Ca20Si8O33(CO3)3 [P1]
functional: r2SCAN meta-GGA
heat of formation: -3.11 eV per atom

Ca4Zn2As2Te3 [P-3m1]
functional: HSE06 hybrid DFT
heat of formation: -1.33 eV per atom

CsSc12In11Ta4Se36 [P-1]
functional: r2SCAN+rVV10
heat of formation: -1.23 eV per atom

Pt7RhO15Cl [R3]
functional: B3LYP
heat of formation: -0.42 eV per atom

intermetallic Rh3Pt3Sn2Bi4 [C2/m]
functional: r2SCAN+rVV10
heat of formation: -0.34 eV per atom

BaLuYSn2Se [Amm2]
functional: r2SCAN+rVV10
heat of formation: -1.24 eV per atom

IrNb3Mo2Te8 [P1]
functional: r2SCAN+rVV10
heat of formation: -0.41 eV per atom

CaHg3Cd3O6(OH)Cl [Cm]
functional: r2SCAN+rVV10
heat of formation: -1.25 eV per atom

CoTaTe4 [Pmn21]
functional: r2SCAN+rVV10
heat of formation: -0.30 eV per atom

silver tetrachloropalladate(II) [Pbca]
functional: r2SCAN+rVV10
heat of formation: -0.68 eV per atom

K7NdIrTa7O24 [P1]
functional: r2SCANh
heat of formation: -2.85 eV per atom

intermetallic CaPd2Sn [Fm-3m]
functional: r2SCAN meta-GGA
heat of formation: -0.70 eV per atom

Na3Ti14N18 (sodium titanium nitride) [P-31m]
functional: r2SCAN meta-GGA
heat of formation: -1.67 eV per atom

strontium dioxide [I4/mmm]
functional: r2SCAN meta-GGA
heat of formation: -2.09 eV per atom
measured: formation enthalpy -641.42 kJ/mol (298 K)

HoCuZn2O4 (holmium copper zinc oxide) [P-3m1]
functional: HSE06 hybrid DFT
heat of formation: -2.01 eV per atom

InGeSe3 [P-31m]
functional: r2SCAN+rVV10
heat of formation: -0.51 eV per atom